First-principles data

| Crystal | Space group | Case | Theory | Remark | Result |
|---|---|---|---|---|---|
| hydrogen-passivated (2×1) reconstruction of the silicon (001) surface, outside the reaction site | - | reaction Ge2H6(g) → GeH3* + GeH3* (dissociative adsorption; GeH3 goes to the Ga atom and GeH3 to the Si atom) at the two atoms of one dimer (bare Si and bare Ga), lateral cell area of 2.36 nm² | r2SCAN+rVV10 | - | ZPE shift of the forward reaction barrier, from the adsorbed state -0.08 eV; ZPE correction to the transition state energy, referenced to the separated reactants -0.06 eV; ΔZPE_ads before reaction 0.02 eV; zero-point vibrational energy (ZPVE) correction to the reaction energy of the product relative to the separated reactants -0.02 eV |
| low-density a-InGaZnO4 model with ρ = 5.24 g·cm⁻³ | - | O atom (bonded to 2 In and 1 Zn; to 2 In, 1 Ga and 1 Zn without the defect; 3.57 Å from the defect) at interstitial H (charge +1; as a hydroxyl; nearest metals Ga at 2.4 Å, Zn at 2.4 Å, In at 3.1 Å, Ga at 3.3 Å and Ga at 3.3 Å) | LAK on r2SCAN geometries | such values missed their lab check; a learned potential made the glass | ¹⁷O quadrupole coupling C_Q (eQV_zz/h) 4.58 MHz |
| structural model 3 of SiO2 on (001)-oriented Si | - | added F atom (bonded to 1 Si at 1.61 Å; 0.5 Å into the amorphous SiO2 from the interface) at a Si dangling bond (backed by three Si, a model of the Pb1 centre) with added F (charge 0; 0.2 Å into the Si from the interface) in a stack | HSE06 ΔSCF | atoms' shifts narrowly missed their lab check; one small model of the interface | EB(F 1s) relative to the Si VBM, calibrated with one experimental line 684.79 eV |
| titanium trialuminide | #139 | slip on (112) with slip vector [1-10], interplanar spacing 2.29 Å at the slip plane | DFT (r2SCAN) | not checked against measurements | unstable SFE with out-of-plane relaxation only 937 mJ/m²; normalized displacement at the GSFE curve maximum, with atoms relaxed only normal to the fault plane 0.25; peak restoring shear stress from the GSFE curve, normal-only relaxation 10.70 GPa |